{"compound": "reduced-density amorphous InGaZnO4 (ρ = 5.53 g cm⁻³)", "system": "In atom (bonded to 5 O; 3.25 Å from the defect) at an O vacancy (charge 0; the missing O was bonded to 2 In and 1 Ga; nearest metals In at 1.5 Å, In at 2.0 Å, Ga at 2.9 Å, Ga at 3.2 Å and In at 3.2 Å)", "method": "LAK on r2SCAN geometries", "remark": "such values missed their lab check, which had only other elements; a learned potential made the glass", "nuclear quadrupole interaction constant C_Q(¹¹⁵In) [MHz]": -49}